DFT results

1. amorphous InGaZnO4 (cooled at 270 K/ps), In atom (bonded to 5 O; 3.66 Å from the defect) at an O vacancy holding two H (charge 0; as two H on metals; the missing O was bonded to 2 In and 2 Zn; nearest metals Zn at 1.8 Å, Zn at 2.0 Å, In at 2.2 Å, Ga at 3.4 Å and Ga at 3.5 Å): LAK on r2SCAN geometries (remark: such values missed their lab check, which had only other elements; a learned potential made the glass; includes a lasting rearrangement of the glass) ¹¹⁵In C_Q 187 MHz
2. amorphous indium gallium zinc oxide with an atomic ratio of In:Ga:Zn = 4:2:3, In atom (bonded to 5 O; 3.28 Å from the defect) at an O vacancy (charge +2; the missing O was bonded to 4 In; nearest metals In at 2.3 Å, In at 2.3 Å, In at 2.6 Å, In at 2.6 Å and In at 3.3 Å): r2SCAN meta-GGA (remark: such values missed their lab check, which had only other elements; a learned potential made the glass) ¹¹⁵In C_Q -109 MHz, quadrupole asymmetry parameter η 0.62